{"formula": "clean (0001)-oriented α-Al2O3 surface", "case": "surface Al atom (bonded to 3 O, and to C of the adsorbate; 0.3 Å above the adsorbate-free surface's top heavy atom) beside intact adsorbed Pt(MeCp)Me3, surface concentration Γ = 0.73 nm⁻²", "xc": "r2SCAN ΔSCF on r2SCAN+rVV10 geometries", "remark": "its lab check passed, but had no case like this; its calibration, in a metal, may not carry over", "aluminum 2p3/2 ionisation energy referred to the adsorbate-free surface's vacuum level after calibration against a single measured line [eV]": 78.14}